HSE06 predicts that the lithium-hydrogen pair (Li_{Ga}–H_{i}) in wurtzite GaN (charge +1, spin 1, about Cs symmetry, nucleus: Ga with 4 N at 1.93 to 1.95 Å, 1.95 Å from the atom with the most spin, mean of 2 alike, the lower in isotropic coupling's size of 2 such) (remark: the isotropic part lacks core polarization) has a gallium-69 contact hyperfine constant of -50.8 MHz and a dipolar hyperfine coupling T(⁶⁹Ga) (A∥ = A_iso + 2T) of 0.71 MHz.